r²SCAN+rVV10, for the best-conducting or the mean polarisation gives Bi5In4Ba5 (P4nc, #104) an energy of the lowest-lying plasmon mode for the most conducting or the mean polarization of 10.14 eV.
r²SCAN+rVV10, for the best-conducting or the mean polarisation gives NiScGe (Pnma, #62) (remark: above a zero of ε1 at 1.21 eV that is too damped to count) an energy of the lowest-lying plasmon mode for the most conducting or the mean polarization of 16.85 eV.
r²SCAN, for the best-conducting or the mean polarisation gives Fe3V2Si (I4_1/amd, #141) (remark: above a zero of ε1 at 0.47 eV that is too damped to count) an energy of the lowest-lying plasmon mode for the most conducting or the mean polarization of 19.28 eV.
r²SCAN, for the best-conducting or the mean polarisation gives PdRhNb6 (P4/mmm, #123) (remark: above a zero of ε1 at 0.69 eV that is too damped to count) an energy of the lowest-lying plasmon mode for the most conducting or the mean polarization of 10.65 eV.
r²SCAN+rVV10, for the best-conducting or the mean polarisation gives Pd2CsSb (P6_3/mmc, #194) (remark: above a zero of ε1 at 3.17 eV that is too damped to count) an energy of the lowest-lying plasmon mode for the most conducting or the mean polarization of 12.77 eV.
r²SCAN, for the best-conducting or the mean polarisation predicts that NiPdTe (P4/nmm) (remark: above a zero of ε1 at 2.30 eV that is too damped to count) has an energy of the lowest-lying plasmon mode for the most conducting or the mean polarization of 15.20 eV.
r²SCAN+rVV10, for the best-conducting or the mean polarisation gives Y4P3S (I4/mmm, #139) an energy of the lowest-lying plasmon mode for the most conducting or the mean polarization of 1.27 eV.
r²SCAN, for the best-conducting or the mean polarisation gives NbHf4N4 (I4/m, #87) (remark: above a zero of ε1 at 0.62 eV that is too damped to count) an energy of the lowest-lying plasmon mode for the most conducting or the mean polarization of 19.43 eV.